cubic Laves phase Cr2Ti, Nb replacing Ti, on 1 of 8 sublattice sites by PBEsol => substitution energy 0.05 eV
Ti2AlN (P63/mmc), Mo substituting for Al, 1 in 8 by r2SCAN => substitution energy 1.35 eV
GeInO3 (P-31m, trigonal), Pb replacing Ge, on 1 of 6 sublattice sites by PBEsol => substitution energy 2.16 eV
Al4CuPd2 (P4/mmm, tetragonal), Cd replacing Al, on 1 of 16 sublattice sites by BEEF-vdW (remark: doubtful: it includes the strain energy of another functional's geometry) => substitution energy 0.94 eV
In7GaSe5S3, Sn substituting for In (site 1 of 7) in a sheet, 1 in 14 by PBEsol => substitution energy 1.17 eV
W3S4Te2 (Cm), Se substituting for Te (site 1 of 2), 1 in 6 by vdW-DF (remark: doubtful: it includes the strain energy of another functional's geometry) => substitution energy -0.96 eV
BeCdS4Zn2 (R3m, rhombohedral), Sb replacing S (next to 1 Be and 3 Zn), on 1 of 16 sublattice sites by r2SCAN => substitution energy 3.76 eV
CoSiTi (P-62m, hexagonal), Pt replacing Si (next to 3 Co and 6 Ti), on 1 of 9 sublattice sites by SOGGA11 (remark: doubtful: it includes the strain energy of another functional's geometry) => substitution energy 0.66 eV
Cu2GeTe4Zn (I-4, tetragonal), Re replacing Cu (site 2 of 2), on 1 of 8 sublattice sites by r2SCAN+SOC (remark: doubtful: it includes the strain energy of another functional's geometry) => substitution energy 3.18 eV
LiNbO3-type MgTiO3 (R3c), Br substituting for O, 1 in 24 by PBEsol => substitution energy 5.77 eV
CuRh2O4 (Fd-3m), S substituting for O, 1 in 16 by N12 (remark: doubtful: it includes the strain energy of another functional's geometry) => substitution energy 1.13 eV
Ca2I6Mn, Te replacing I in a sheet, on 1 of 24 sublattice sites by MACE-MPA-0 (machine-learned potential) => substitution energy 1.33 eV